First-principles data

Calculations on CuSrSb (P63/mmc) (compare: mixture) with RPBE yield a RPBE equilibrium volume of 27.62 Å³ per atom and a formation energy computed using the RPBE functional of -0.702 eV per atom. Calculations on Zn2RaSi2 (I4/mmm) with DFT-r2SCAN yield a V/N of 21 Å³ per atom. With r2SCAN+D4, we obtain for HgI2 (Pmn21) a ρ of 6.16 g cm⁻³ and a formation energy with respect to competing phases of 14 meV per atom. In experiments on HgI2 (P42/nmc), the density is 6.271 g/cm³. Calculations on ScRh3B (P63/mmc) (no spin) with DFT-r2SCAN yield a ΔEf of -0.6 eV per atom. With DFT-PBE, we obtain for TmNiBe2 (Cmcm) a V/N of 14 Å³ per atom. With DFT-r2SCAN, we obtain for KCo4O8 (P21/c) a ρ of 5.22 g cm⁻³, a formation energy with respect to competing phases of 187 meV per atom, an atomization energy per atom of 4.44 eV per atom and a density of states at the Fermi level of 0.29 per eV per atom. With DFT-PBE, we obtain for ZrSiSb (P4/nmm) a ρ of 6.51 g cm⁻³, a formation energy with respect to competing phases of 32 meV per atom, an atomization energy per atom of 5.08 eV per atom and a density of states at the Fermi level of 0.36 per eV per atom. Calculations on monoclinic Pb3P2O8 (C2/c) with r2SCANh yield a ΔEf of -2.1 eV per atom. As measured, Pb3P2O8 (C2/c) has a formation enthalpy of -620.3 kcal/mol (single crystal, 298 K).